compound; space group; case; theory; remark; result
carbon (C); #206; gallium substitutional (Ga(C)), 1 in 32; PBEsol; -; substitution energy E_sub 6.3 eV
potassium tetrafluoroaurate (KAuF4); #140; selenium dopant on a fluorine site (Se(F)), 1 in 16; rSCAN; doubtful: it includes the strain energy of another functional's geometry; substitution energy E_sub 3.6 eV
SnGe2Si3N8; #5; neutral vacancy on the nitrogen sublattice (V(N)) (site 3 of 4), 28-atom cell; PBEsol; -; "mean outward displacement of first-shell atoms from the defect site -0.133 angstrom; maximum displacement of a host atom from its unrelaxed position 0.465 angstrom"
HfNbN2; #51; -; PBEsol; -; DOS within ~0.4 eV of EF 0.397 states/eV per atom
GaAlIn2O6; R3; -; SevenNet-l3i5 (machine-learned potential); -; bulk modulus 162 GPa
GaAlAsSb; #156; -; PBEsol; -; E_f -0.2 eV/atom
Ni2As; P-62m; -; MACE-MPA-0 (machine-learned potential); -; bulk modulus 155 GPa
TiRuO4; #65; -; AM05; -; "DOS within ~0.2 eV of EF 0.609 states/eV per atom; spin polarisation near the Fermi level -35.94 %; largest local magnetic moment (spin contribution) 0.795 μ_B"